Relaxed structures from a DFT study of Si on Al's site near the interface of amorphous Al2O3 on amorphous SiO2

They can include metastable forms and reference structures, such as a clean host or a free molecule. Learned potentials proposed many of the starting structures, and made any amorphous part.

A periodic cell (Al51O148Si36, net moment 1 μB), relaxed in HSE06:
235
Lattice="11 0 0 0 11 0 0 0 24.3453" pbc="T T T"
O 9.886 4.3 0.046
Al 2.555 3.078 0.105
O 3.742 9.086 0.111
Al 5.298 1.171 0.179
O 3.096 6.277 0.266
Si 6.96 7.616 0.26
Si 8.824 5.432 0.422
O 1.032 2.3 0.457
Al 5.953 4.931 0.595
O 2.312 0.002 0.672
O 4.023 2.316 0.706
Al 0.605 0.623 0.965
Al 10.585 3.095 1.049
O 7.601 4.556 1.165
O 5.896 6.652 1.164
Al 10.95 7.432 1.221
O 1.419 8.542 1.181
O 7.752 8.557 1.242
O 9.81 1.556 1.397
Al 3.675 10.259 1.5
O 2.671 4.158 1.603
O 9.481 6.275 1.644
O 5.155 0.206 1.703
Si 2.518 5.807 1.691
O 0.974 6.118 2.007
O 5.395 4.177 2.092
Al 3.993 3.21 2.436
Al 8.563 1.268 2.613
O 10.515 8.449 2.62
O 0.534 10.894 2.613
O 0.044 3.761 2.659
Al 7.341 9.094 2.845
Al 1.184 9.215 2.816
O 7.519 10.877 2.834
Al 7.092 4.184 2.945
Al 10.207 5.314 2.911
Al 5.327 6.804 2.882
O 7.142 2.323 3.017
O 3.487 6.324 2.99
O 3.03 9.81 3.077
Al 5.951 0.886 3.201
O 5.716 8.451 3.196
O 4.447 1.935 3.608
O 8.713 4.502 3.66
O 6.273 5.648 3.898
Al 0.257 0.738 4.08
O 9.597 1.374 4.066
Al 1.101 3.583 4.095
O 2.962 3.855 4.112
O 8.377 8.414 4.108
O 1.571 1.879 4.208
Al 10.18 8.001 4.302
O 10.297 6.25 4.351
O 1.001 8.564 4.5
Al 3.933 10.123 4.562
O 5.564 10.831 4.638
Al 2.869 5.611 4.744
Al 3.271 2.134 4.986
Al 9.119 5.226 5.32
Al 9.375 2.326 5.513
O 10.886 3.323 5.461
O 3.069 0.371 5.577
O 3.584 8.721 5.585
O 0.219 10.795 5.57
O 4.309 5.621 5.718
Al 6.149 5.946 5.699
Al 7.849 8.195 5.786
O 7.952 6.377 5.928
Al 1.886 8.298 5.951
O 8.421 3.663 6.077
Al 6.498 0.017 6.181
O 1.977 6.587 6.211
O 6.075 7.688 6.248
O 9.823 8.312 6.213
O 7.964 10.009 6.162
O 6.635 1.673 6.498
Al 9.684 10.339 6.525
Al 1.65 0.091 6.59
O 3.482 2.925 6.614
O 10.259 5.488 6.732
O 9.523 1.192 6.806
O 6.06 4.579 6.936
Al 4.712 8.54 6.909
Al 7.093 3.183 7.111
Al 10.952 3.972 7.103
Al 4.307 4.52 7.207
O 5.583 10.021 7.253
O 1.726 9.471 7.361
Al 9.832 6.939 7.624
O 1.302 1.412 7.695
O 1.557 4.223 7.673
Al 1.856 5.944 7.903
Al 2.525 2.778 8.233
O 3.58 5.837 8.323
O 10.131 10.443 8.251
Al 10.543 1.275 8.36
O 10.127 3.092 8.394
O 0.443 6.938 8.492
O 4.01 8.757 8.548
O 8.777 8.109 8.561
O 8.675 5.677 8.725
O 7.329 3.288 8.912
O 4.255 3.541 8.896
Al 2.438 9.38 9.026
Al 5.711 9.614 8.996
Al 8.943 4.038 9.332
Al 8.931 9.692 9.288
Al 7.729 6.983 9.395
O 7.32 10.376 9.351
O 6.218 7.911 9.612
O 5.059 0.126 9.714
Al 5.801 3.624 9.799
O 1.927 2.72 9.923
O 2.43 10.861 9.969
Al 3.723 5.348 10.117
O 1.772 5.457 10.12
O 10.842 1.028 10.195
Al 0.674 6.876 10.259
O 1.896 8.203 10.307
O 5.596 5.268 10.359
Al 6.668 0.643 10.521
Al 1.587 1.24 10.822
O 8.293 1.236 10.917
O 9.745 4.167 10.872
O 9.512 9.883 10.891
O 5.913 2.41 11.094
O 7.769 6.726 11.127
O 4.003 6.864 11.112
Al 4.024 10.835 11.104
Si 9.65 0.432 11.225
Al 1.528 3.961 11.248
Al 5.856 6.966 11.198
O 10.308 7.265 11.182
Si 2.94 7.984 11.615
O 3.324 4.154 11.657
O 3.697 9.323 11.857
O 5.795 10.932 11.943
O 3.067 0.967 12.075
Si 9.039 7.078 12.135
O 0.946 2.396 12.179
O 7.578 3.986 12.234
Si 9.155 4.303 12.373
O 0.908 4.998 12.54
Si 6.425 2.966 12.59
O 10.19 0.659 12.729
O 6 7.778 12.746
O 2.007 7.393 12.769
O 9.25 5.76 13.036
O 8.562 8.254 13.123
Si 10.795 2.05 13.307
O 5.302 3.877 13.313
Si 3.7 4.03 13.258
O 9.732 3.225 13.391
Si 6.081 0.249 13.502
O 6.839 1.697 13.506
Si 1.638 5.996 13.545
Si 3.233 1.107 13.708
Si 7.063 8.411 13.766
O 3.116 2.695 13.984
O 3.059 5.308 14.016
O 6.881 10.013 14.106
O 4.644 0.5 14.191
O 2.124 0.231 14.468
O 0.191 1.822 14.843
O 0.682 6.41 14.752
O 7 7.687 15.203
Si 1.048 0.685 15.594
O 0.163 10.455 16.092
Si 10.976 6.537 16.182
O 9.775 5.463 16.376
O 10.38 8.025 16.416
O 1.82 1.341 16.827
Si 6.835 7.823 16.796
O 5.378 7.261 17.204
O 7.067 9.408 17.193
Si 10.668 9.399 17.212
O 1.111 6.272 17.283
O 7.786 6.731 17.513
O 8.124 1.193 17.601
Si 8.794 5.488 17.674
O 1.63 3.748 17.769
O 8.109 3.997 17.825
O 3.171 8.296 17.819
O 9.393 9.972 18.001
Si 7.905 10.575 18.002
Si 1.822 2.211 18.168
Si 1.839 5.261 18.287
O 3.403 5.685 18.272
Si 4.195 7.113 18.26
O 0.746 9.156 18.37
Si 8.003 2.544 18.565
O 3.24 2.034 18.925
O 9.688 5.923 18.945
Si 2.237 9.026 18.908
O 0.697 1.609 19.194
O 2.825 10.485 19.188
O 6.577 2.291 19.318
O 7.135 10.697 19.423
O 1.115 5.347 19.739
O 9.107 2.59 19.774
O 4.708 7.337 19.795
Si 3.325 0.791 19.963
Si 6.371 0.918 20.176
Si 10.638 5.81 20.242
O 2.314 8.115 20.24
O 4.826 0.606 20.41
Si 0.712 1.306 20.799
Si 3.673 7.675 21.011
O 10.782 7.117 21.136
O 2.283 1.085 21.193
Si 9.596 3.201 21.208
O 9.86 4.766 21.185
O 10.832 0.044 21.288
O 6.955 1.034 21.639
O 0.038 2.548 21.57
O 4.226 8.939 21.844
O 3.463 6.404 21.972
O 8.514 2.932 22.371
Si 10.914 7.897 22.537
O 9.726 9.031 22.463
O 1.36 8.603 22.696
Si 10.135 10.558 22.682
Si 7.78 1.582 22.883
O 2.609 4.146 23.124
O 8.909 0.466 23.17
Si 3.564 5.433 23.244
Si 4.84 9.377 23.259
O 5.043 10.952 23.338
O 5.075 4.916 23.495
O 6.135 8.433 23.504
O 7.869 6.432 23.887
O 10.63 7.054 23.882
O 0.191 10.603 23.936
Al 1.848 9.471 24.101
O 6.842 1.876 24.159

A periodic cell (Al51O148Si36, net moment 1 μB), relaxed in HSE06:
235
Lattice="11 0 0 0 11 0 0 0 24.3453" pbc="T T T"
Al 2.552 3.014 0.022
Al 5.358 1.094 0.117
O 3.118 6.151 0.113
O 3.805 9.059 0.132
Si 7.079 7.611 0.195
Si 8.941 5.428 0.325
Al 6.097 4.935 0.443
O 4.065 2.249 0.52
O 1.042 2.261 0.452
O 2.346 10.977 0.687
Al 0.628 0.58 0.974
Al 10.592 3.078 1.008
O 7.724 4.535 1.083
O 6.037 6.627 1.073
Al 0.079 7.341 1.21
O 1.478 8.529 1.182
O 7.862 8.573 1.169
O 9.813 1.549 1.395
Al 3.698 10.221 1.528
O 2.749 4.046 1.589
Si 2.638 5.733 1.598
O 9.538 6.255 1.591
O 5.128 0.264 1.723
O 5.512 4.114 1.894
O 1.097 6.031 1.916
Al 4.159 3.096 2.127
Al 8.558 1.269 2.603
O 10.957 3.784 2.628
O 10.609 8.304 2.634
O 0.491 10.818 2.604
O 3.687 6.282 2.713
Al 5.386 6.8 2.767
Al 7.421 9.079 2.782
Al 1.212 9.156 2.841
O 7.515 10.874 2.827
Al 7.084 4.187 2.882
Al 10.084 5.3 2.912
O 7.126 2.319 3.012
O 5.812 8.437 3.094
O 3.028 9.828 3.11
Al 5.953 0.901 3.211
O 4.343 2.15 3.598
O 8.658 4.512 3.669
O 6.235 5.604 3.836
Al 0.223 0.68 4.066
O 9.578 1.382 4.071
O 1.511 1.865 4.095
Al 0.889 3.482 4.077
O 8.442 8.41 4.072
Al 10.221 7.952 4.328
O 10.347 6.173 4.37
O 2.422 4.138 4.524
O 0.946 8.66 4.582
Al 3.844 10.237 4.62
O 5.494 10.907 4.638
Al 2.771 5.869 4.897
Al 3.146 2.315 4.986
Al 9.09 5.207 5.351
Al 9.305 2.298 5.547
O 10.807 3.329 5.486
O 2.991 0.498 5.58
Al 6.108 5.956 5.646
O 3.553 8.826 5.639
O 0.177 10.847 5.611
Al 7.845 8.192 5.739
O 4.284 5.681 5.755
O 7.907 6.374 5.854
Al 1.871 8.325 6.003
O 8.383 3.665 6.087
O 7.951 10.017 6.106
Al 6.488 0.029 6.169
O 6.062 7.72 6.197
O 9.782 8.282 6.244
O 6.658 1.682 6.467
O 1.915 6.66 6.452
Al 1.613 0.137 6.623
Al 9.655 10.341 6.553
O 3.49 2.96 6.658
O 10.206 5.492 6.768
O 9.472 1.193 6.851
O 6.036 4.598 6.922
Al 4.717 8.565 6.911
Al 7.049 3.199 7.115
Al 10.93 3.988 7.137
Al 4.288 4.568 7.228
O 5.6 10.041 7.268
O 1.699 9.527 7.4
O 1.264 1.457 7.723
O 1.528 4.24 7.721
Al 9.809 6.947 7.676
Al 1.829 5.943 8.099
Al 2.517 2.809 8.257
O 10.106 10.45 8.279
Al 10.51 1.291 8.389
O 10.092 3.108 8.42
O 3.59 5.845 8.387
O 0.356 6.921 8.606
O 8.754 8.123 8.608
O 4.008 8.79 8.555
O 8.606 5.687 8.735
O 7.294 3.286 8.92
O 4.245 3.558 8.945
Al 2.433 9.405 9.041
Al 5.7 9.636 9.016
Al 8.9 4.055 9.345
Al 8.919 9.701 9.331
Al 7.695 7.001 9.424
O 7.31 10.389 9.389
O 6.191 7.929 9.647
O 5.054 0.152 9.737
Al 5.791 3.629 9.832
O 1.916 2.742 9.949
O 2.421 10.883 9.992
O 1.771 5.488 10.123
O 10.828 1.049 10.221
Al 3.749 5.348 10.156
Al 0.649 6.904 10.349
O 1.899 8.216 10.323
O 5.609 5.275 10.408
Al 6.658 0.659 10.553
Al 1.573 1.26 10.841
O 8.28 1.263 10.943
O 9.685 4.205 10.893
O 9.501 9.91 10.93
O 5.903 2.426 11.136
O 4 6.871 11.149
Al 4.013 10.859 11.12
O 7.76 6.76 11.16
Al 5.849 6.984 11.237
Si 9.636 0.46 11.255
Al 1.523 3.977 11.26
O 10.303 7.323 11.271
Si 2.942 8.004 11.63
O 3.309 4.173 11.688
O 3.698 9.343 11.87
O 5.783 10.948 11.973
O 3.056 0.993 12.088
O 0.934 2.425 12.201
Si 9.016 7.113 12.183
O 7.55 4.008 12.303
Si 9.124 4.336 12.404
O 0.885 5.051 12.513
Si 6.401 2.979 12.636
O 10.174 0.695 12.758
O 2 7.42 12.782
O 5.982 7.793 12.787
O 9.217 5.789 13.076
O 8.54 8.302 13.152
Si 10.784 2.082 13.333
Si 3.671 4.04 13.292
O 9.734 3.268 13.416
O 5.27 3.882 13.359
Si 6.053 0.263 13.537
Si 1.613 6.023 13.548
O 6.815 1.708 13.55
Si 3.204 1.12 13.721
Si 7.045 8.433 13.8
O 3.079 2.706 14.011
O 3.017 5.317 14.04
O 4.612 0.517 14.215
O 6.838 10.026 14.157
O 2.084 0.231 14.451
O 0.643 6.431 14.745
O 0.18 1.846 14.87
O 7.032 7.681 15.221
Si 1.027 0.683 15.595
O 0.132 10.46 16.091
Si 10.958 6.535 16.187
O 9.752 5.468 16.378
O 10.374 8.023 16.444
O 1.834 1.306 16.824
Si 6.838 7.814 16.807
O 5.367 7.253 17.157
O 7.065 9.397 17.208
Si 10.664 9.404 17.225
O 1.106 6.243 17.265
O 7.768 6.719 17.549
O 8.119 1.182 17.606
O 1.653 3.72 17.746
Si 8.786 5.482 17.687
O 8.11 3.987 17.838
O 3.155 8.28 17.782
O 9.391 9.966 18.024
Si 7.903 10.565 18.012
Si 1.842 2.187 18.159
O 3.407 5.673 18.244
Si 4.19 7.105 18.218
Si 1.847 5.236 18.264
O 0.758 9.183 18.372
Si 8.007 2.532 18.573
O 3.259 2.01 18.917
O 9.696 5.913 18.949
Si 2.251 9.015 18.894
O 0.716 1.588 19.185
O 2.874 10.457 19.188
O 6.586 2.283 19.334
O 7.133 10.685 19.432
O 1.126 5.31 19.717
O 4.728 7.347 19.74
O 9.12 2.569 19.774
Si 3.347 0.773 19.962
Si 6.383 0.909 20.189
Si 10.659 5.784 20.233
O 2.328 8.088 20.215
O 4.839 0.608 20.44
Si 0.73 1.276 20.787
Si 3.689 7.622 20.969
O 10.826 7.088 21.128
O 2.299 1.06 21.187
Si 9.618 3.176 21.206
O 9.885 4.74 21.18
O 10.866 0 21.267
O 6.988 1.016 21.645
O 0.052 2.509 21.567
O 3.493 6.293 21.845
O 4.231 8.849 21.861
O 8.541 2.909 22.376
Si 10.966 7.856 22.533
O 9.775 8.989 22.471
O 1.408 8.569 22.699
Si 10.184 10.518 22.669
Si 7.832 1.545 22.88
O 2.688 4.024 23.011
Si 3.629 5.328 23.122
O 8.963 0.432 23.151
Si 4.885 9.303 23.251
O 5.112 10.874 23.301
O 5.162 4.87 23.375
O 6.21 8.4 23.451
O 7.969 6.421 23.797
O 10.69 6.992 23.867
O 0.241 10.581 23.921
Al 1.892 9.448 24.101
O 6.907 1.808 24.172
O 9.993 4.287 24.295

A periodic cell (Al51O148Si36, charge -1), relaxed in HSE06:
235
Lattice="11 0 0 0 11 0 0 0 24.3453" pbc="T T T"
Al 5.324 1.079 0.074
Al 2.592 3.024 0.068
O 3.298 6.141 0.058
O 3.824 9.047 0.066
Si 7.122 7.565 0.16
Si 8.983 5.375 0.332
Al 6.104 4.833 0.426
O 1.068 2.265 0.497
O 4.049 2.205 0.602
O 2.379 10.955 0.7
Al 0.677 0.586 1.014
O 6.042 6.568 0.986
Al 10.62 3.088 1.067
O 7.748 4.54 1.133
Al 0.286 7.19 1.223
O 1.555 8.527 1.192
O 7.934 8.468 1.164
Si 2.478 5.808 1.444
O 9.856 1.546 1.454
O 2.701 4.108 1.538
Al 3.748 10.175 1.506
O 5.274 0.06 1.556
O 9.694 6.148 1.585
O 5.487 4.027 1.853
Al 4.085 3.074 2.315
Al 8.581 1.266 2.648
Al 5.382 6.812 2.643
O 10.742 8.176 2.63
O 10.873 3.881 2.669
O 3.621 6.311 2.691
Al 7.465 9.051 2.739
O 0.589 10.877 2.689
O 7.591 10.829 2.794
Al 6.966 4.102 2.905
Al 1.267 9.165 2.862
O 7.09 2.242 2.984
Al 9.786 5.23 3.03
O 5.839 8.42 2.985
Al 5.951 0.74 3.115
O 3.087 9.752 3.094
O 4.328 1.578 3.385
O 8.465 4.416 3.809
O 6.115 5.622 3.771
O 3.762 3.749 3.967
Al 0.301 0.861 4.094
O 9.605 1.462 4.107
O 8.484 8.457 4.059
O 1.541 2.151 4.202
Al 0.823 3.768 4.197
Al 3.285 5.396 4.238
Al 10.255 7.946 4.322
O 1.621 5.226 4.449
O 10.108 6.186 4.407
O 1.019 8.596 4.583
Al 3.878 10.222 4.601
O 5.581 10.728 4.609
Al 3.338 2.238 4.864
O 3.047 0.522 5.547
Al 8.981 5.249 5.513
Al 9.252 2.379 5.584
O 10.699 3.473 5.569
O 4.157 5.912 5.639
Al 6.03 6.059 5.576
O 0.265 10.923 5.589
Al 7.838 8.235 5.721
O 3.495 8.842 5.688
O 7.785 6.44 5.784
Al 6.498 0.021 6.135
O 6.015 7.819 6.15
Al 1.808 8.484 6.115
O 7.974 10.033 6.139
O 8.328 3.701 6.241
O 9.874 8.416 6.189
O 6.601 1.707 6.31
Al 9.697 10.391 6.518
Al 1.668 0.284 6.626
O 3.383 3.071 6.57
O 5.88 4.606 6.743
O 9.48 1.216 6.83
O 10.046 5.631 6.915
Al 4.692 8.617 6.943
Al 4.145 4.708 7.046
Al 6.883 3.21 7.084
O 1.232 7.21 7.094
Al 10.819 4.131 7.24
O 5.587 10.1 7.281
O 1.754 9.744 7.467
Al 10.368 7.225 7.6
O 1.245 1.575 7.715
O 1.466 4.356 7.731
Al 2.458 2.927 8.212
O 3.56 6.041 8.172
Al 1.74 6.009 8.32
O 10.12 10.482 8.265
Al 10.498 1.34 8.372
O 10.022 3.129 8.471
O 8.984 8.057 8.594
O 4.027 8.85 8.612
O 8.085 5.417 8.747
O 7.086 3.043 8.888
O 4.171 3.753 8.922
Al 5.734 9.674 9.015
O 0.14 6.498 9.085
Al 2.434 9.432 9.094
Al 7.808 6.97 9.314
Al 8.96 9.674 9.316
Al 8.688 3.947 9.356
O 7.348 10.395 9.392
O 6.288 7.941 9.539
O 5.089 0.231 9.729
O 1.965 2.751 9.936
Al 5.709 3.619 9.86
Al 3.905 5.526 9.89
O 2.429 10.916 10.03
O 2.087 5.452 10.106
O 10.843 1.097 10.21
O 1.918 8.152 10.349
O 5.649 5.292 10.388
Al 6.687 0.711 10.532
Al 0.695 6.7 10.727
Al 1.57 1.298 10.844
O 8.286 1.344 10.921
O 9.4 4.166 10.929
O 9.495 9.977 10.923
O 4.116 6.947 11.031
O 7.885 6.908 11.097
Al 4.028 10.928 11.107
Si 9.634 0.525 11.226
Al 1.718 3.995 11.231
Al 5.969 7.021 11.153
O 5.867 2.514 11.251
O 10.452 7.548 11.533
Si 3.048 8.027 11.586
O 3.761 9.389 11.818
O 3.335 4.025 11.895
O 5.806 10.993 11.963
O 3.018 0.996 12.131
O 0.94 2.549 12.197
O 0.916 5.372 12.196
Si 9.068 7.223 12.213
Si 8.991 4.384 12.46
O 7.424 4.093 12.622
O 10.172 0.793 12.725
O 6.013 7.785 12.733
Si 6.301 3.001 12.791
O 2.244 7.451 12.86
O 9.195 5.853 13.06
O 8.539 8.37 13.208
Si 10.784 2.171 13.315
O 9.774 3.385 13.444
Si 6.022 0.243 13.544
Si 3.576 3.914 13.477
Si 1.609 6.098 13.503
O 6.768 1.687 13.629
O 5.171 3.794 13.639
Si 3.147 1.027 13.77
Si 7.028 8.427 13.789
O 2.784 5.17 14.146
O 4.564 0.42 14.215
O 2.99 2.575 14.197
O 6.781 10.001 14.18
O 2.015 0.118 14.464
O 0.535 6.487 14.618
O 0.18 1.855 14.843
O 6.994 7.625 15.185
Si 0.97 0.661 15.581
Si 10.935 6.531 16.112
O 0.03 10.485 16.117
O 9.723 5.477 16.333
O 10.395 8.014 16.462
O 1.798 1.262 16.812
Si 6.812 7.778 16.765
O 1.126 6.159 17.117
O 5.331 7.235 17.1
O 7.069 9.361 17.145
Si 10.647 9.399 17.252
O 7.728 6.685 17.526
O 8.136 1.143 17.586
Si 8.777 5.473 17.657
O 1.591 3.666 17.768
O 8.13 3.964 17.806
O 3.112 8.226 17.757
Si 7.88 10.526 17.979
O 9.36 9.904 18.072
Si 1.805 2.128 18.155
Si 1.824 5.203 18.196
O 3.391 5.62 18.175
Si 4.165 7.059 18.167
O 0.771 9.21 18.381
Si 8.034 2.506 18.542
O 3.227 1.975 18.905
O 9.684 5.934 18.914
Si 2.267 8.992 18.894
O 0.699 1.489 19.18
O 2.954 10.409 19.179
O 6.62 2.267 19.316
O 7.034 10.643 19.349
O 1.115 5.375 19.644
O 9.162 2.553 19.721
O 4.73 7.29 19.676
Si 3.35 0.749 19.96
Si 6.389 0.889 20.161
Si 10.651 5.808 20.204
O 2.354 8.062 20.212
O 4.841 0.675 20.465
Si 0.717 1.222 20.793
Si 3.728 7.568 20.938
O 9.903 4.727 21.126
O 10.813 7.092 21.132
O 2.286 0.993 21.176
Si 9.64 3.16 21.163
O 10.835 10.979 21.32
O 0.076 2.501 21.526
O 7.098 0.908 21.57
O 3.55 6.219 21.784
O 4.311 8.781 21.815
O 8.546 2.878 22.306
Si 10.997 7.841 22.555
O 9.787 8.961 22.552
O 1.423 8.593 22.684
Si 10.178 10.501 22.741
Si 7.834 1.524 22.842
O 2.757 3.981 23.008
Si 3.725 5.269 23.079
O 8.962 0.43 23.217
Si 4.923 9.3 23.208
O 5.1 10.881 23.199
O 5.263 4.794 23.293
O 6.269 8.42 23.449
O 8.052 6.388 23.788
O 10.809 6.933 23.872
O 0.254 10.579 23.97
O 6.847 1.846 24.064
Al 1.924 9.45 24.098
O 9.985 4.206 24.262

A periodic cell (Al51O148Si36, charge -1), relaxed in HSE06:
235
Lattice="11 0 0 0 11 0 0 0 24.3453" pbc="T T T"
Al 5.38 1.049 0.088
Al 2.622 2.941 0.09
Si 7.09 7.55 0.146
O 3.788 9.033 0.065
Si 8.975 5.396 0.327
Al 6.133 4.816 0.448
O 1.068 2.267 0.507
O 4.098 2.151 0.591
O 2.369 10.981 0.678
Al 0.647 0.603 1.019
O 6.038 6.557 1.007
Al 10.637 3.118 1.072
O 7.766 4.513 1.126
O 7.901 8.482 1.126
Al 0.12 7.322 1.191
O 1.465 8.587 1.169
Si 2.775 5.66 1.281
O 9.864 1.561 1.445
O 1.265 6.034 1.544
Al 3.73 10.192 1.494
O 5.295 0.021 1.562
O 2.808 4.001 1.565
O 9.588 6.211 1.6
O 5.532 3.987 1.866
Al 4.155 3.006 2.333
Al 8.604 1.262 2.65
O 3.71 6.242 2.614
O 10.647 8.295 2.627
O 10.881 3.865 2.685
Al 5.446 6.799 2.676
Al 7.483 9.041 2.731
O 0.602 10.909 2.692
O 7.619 10.818 2.784
Al 7.012 4.085 2.913
Al 1.238 9.185 2.852
O 7.11 2.222 3.005
Al 9.838 5.255 3.006
O 5.861 8.412 3.006
Al 5.978 0.702 3.125
O 3.08 9.748 3.079
O 4.34 1.521 3.39
O 8.515 4.424 3.793
O 6.161 5.6 3.783
O 3.837 3.713 3.978
Al 0.317 0.871 4.107
O 9.62 1.458 4.109
O 8.463 8.446 4.073
O 1.561 2.152 4.22
Al 0.834 3.765 4.207
Al 3.318 5.355 4.202
Al 10.241 7.965 4.322
O 10.144 6.203 4.395
O 1.674 5.184 4.509
O 1.023 8.573 4.558
Al 3.884 10.214 4.588
O 5.598 10.699 4.614
Al 3.353 2.225 4.877
Al 9.003 5.246 5.489
O 3.061 0.51 5.551
Al 9.257 2.378 5.581
O 10.701 3.469 5.571
O 4.182 5.906 5.602
Al 6.052 6.045 5.587
O 0.277 10.913 5.588
Al 7.83 8.23 5.732
O 3.498 8.831 5.675
O 7.804 6.434 5.789
Al 6.499 0.012 6.145
Al 1.807 8.47 6.097
O 8.32 3.698 6.22
O 6.021 7.802 6.168
O 9.885 8.422 6.187
O 7.976 10.026 6.154
O 6.59 1.699 6.316
Al 9.703 10.385 6.518
Al 1.679 0.274 6.628
O 3.39 3.064 6.574
O 9.486 1.21 6.823
O 5.881 4.604 6.754
O 10.052 5.627 6.905
Al 4.687 8.605 6.939
Al 4.14 4.71 7.019
Al 6.886 3.204 7.08
O 1.231 7.207 7.091
Al 10.823 4.128 7.238
O 5.581 10.088 7.28
O 1.758 9.73 7.458
Al 10.369 7.221 7.594
O 1.252 1.567 7.713
O 1.468 4.349 7.733
Al 2.465 2.924 8.214
O 3.559 6.035 8.151
Al 1.738 6.004 8.316
O 10.123 10.479 8.265
Al 10.502 1.334 8.367
O 10.022 3.122 8.464
O 8.985 8.053 8.589
O 4.025 8.838 8.611
O 8.095 5.415 8.752
O 7.09 3.038 8.884
O 4.167 3.75 8.929
Al 5.733 9.665 9.013
O 0.137 6.495 9.084
Al 2.433 9.424 9.088
Al 7.815 6.965 9.32
Al 8.957 9.67 9.31
Al 8.692 3.939 9.353
O 7.346 10.393 9.383
O 6.294 7.937 9.54
O 5.087 0.225 9.721
O 1.961 2.745 9.934
Al 5.71 3.614 9.854
Al 3.909 5.518 9.87
O 2.427 10.911 10.022
O 2.091 5.45 10.098
O 10.84 1.088 10.207
O 1.91 8.149 10.345
O 5.652 5.288 10.38
Al 6.685 0.707 10.525
Al 0.687 6.701 10.727
Al 1.566 1.292 10.839
O 8.284 1.334 10.924
O 9.407 4.151 10.924
O 9.486 9.964 10.921
O 4.115 6.942 11.01
O 7.885 6.904 11.107
Al 5.965 7.014 11.147
Al 4.025 10.925 11.098
Si 9.633 0.513 11.223
O 5.864 2.506 11.243
Al 1.72 3.992 11.224
O 10.444 7.541 11.551
Si 3.051 8.021 11.572
O 3.764 9.383 11.803
O 3.333 4.014 11.893
O 5.804 10.988 11.955
O 3.015 0.988 12.126
O 0.937 2.544 12.194
O 0.92 5.37 12.19
Si 9.062 7.206 12.234
Si 8.99 4.365 12.453
O 7.419 4.088 12.607
O 10.181 0.774 12.72
O 5.995 7.778 12.726
Si 6.3 2.994 12.782
O 2.258 7.445 12.852
O 9.203 5.828 13.063
Si 10.782 2.157 13.307
O 8.517 8.317 13.264
O 9.758 3.358 13.439
Si 6.022 0.238 13.535
Si 3.576 3.904 13.473
Si 1.621 6.095 13.493
O 6.768 1.682 13.622
O 5.171 3.784 13.635
Si 3.147 1.019 13.764
Si 6.991 8.411 13.804
O 2.788 5.163 14.143
O 4.564 0.413 14.209
O 2.99 2.566 14.195
O 6.782 9.996 14.171
O 2.017 0.109 14.462
O 0.553 6.497 14.608
O 0.179 1.847 14.837
O 6.853 7.635 15.211
Si 0.969 0.655 15.573
Si 10.957 6.531 16.101
O 0.03 10.478 16.112
O 9.762 5.455 16.31
O 10.399 8.007 16.456
O 1.792 1.262 16.805
Si 6.802 7.785 16.803
O 1.149 6.171 17.11
O 7.08 9.37 17.16
Si 10.652 9.391 17.246
O 5.38 7.224 17.305
O 7.786 6.697 17.475
O 8.157 1.146 17.587
Si 8.803 5.467 17.622
O 1.561 3.67 17.768
O 8.14 3.966 17.776
O 3.146 8.195 17.872
Si 7.897 10.533 17.988
Si 1.8 2.134 18.142
O 9.373 9.901 18.076
Si 1.82 5.203 18.195
O 3.396 5.573 18.187
Si 4.165 7.006 18.303
O 0.782 9.197 18.367
Si 8.041 2.517 18.527
O 3.228 1.978 18.882
O 9.7 5.924 18.886
Si 2.253 8.99 18.946
O 0.699 1.51 19.176
O 2.924 10.416 19.221
O 6.619 2.281 19.289
O 7.056 10.662 19.362
O 1.122 5.408 19.648
O 9.157 2.584 19.718
O 4.614 7.134 19.864
Si 3.348 0.771 19.96
Si 6.391 0.914 20.151
Si 10.648 5.836 20.189
O 2.281 8.084 20.282
O 4.844 0.69 20.449
Si 0.726 1.269 20.79
O 9.904 4.764 21.121
O 10.763 7.136 21.102
Si 3.611 7.584 21.074
O 2.297 1.059 21.179
Si 9.634 3.201 21.155
O 10.857 0.018 21.307
O 0.068 2.539 21.523
O 7.083 0.97 21.567
O 4.254 8.861 21.81
O 3.365 6.399 22.136
O 8.53 2.944 22.296
Si 10.909 7.891 22.527
O 9.729 9.038 22.487
O 1.353 8.604 22.696
Si 10.169 10.556 22.714
Si 7.834 1.583 22.83
O 2.679 4.025 23.111
O 8.973 0.504 23.192
Si 4.899 9.3 23.213
O 5.14 10.866 23.215
Si 3.603 5.335 23.337
O 5.157 4.87 23.4
O 6.211 8.367 23.428
O 7.987 6.353 23.771
O 10.633 7.02 23.848
O 0.23 10.611 23.957
O 6.862 1.88 24.067
Al 1.871 9.487 24.088
O 10.005 4.246 24.276
